Computed values

* SiO2-on-silicon system with (001) substrate orientation, O atom (bonded to 2 Si at 1.61 to 1.62 Å with an angle of 138°; 3.8 Å from the defect's centre; 0.3 Å into the Si from the interface) at C on Si's site with added H (charge 0; spin moment 1 μB; 3.7 Å into the Si from the interface) in a stack: HSE06 hybrid DFT (remark: one small model of the interface) q_IAO(O) in the ground state -0.93 e
* Si(110)/SiO2/HfO2 stack, O atom (bonded to 2 Si at 1.60 Å with an angle of 153°; 2.3 Å from the defect's centre; 1.9 Å into the amorphous SiO2 from the SiO2/HfO2 interface nearest the channel's lower face) at interstitial H (charge -1; 0.6 Å into the amorphous SiO2 from the SiO2/HfO2 interface nearest the channel's lower face) in a stack: HSE06 hybrid DFT (remark: one small model of the interface) q_IAO(O) in the ground state -0.92 e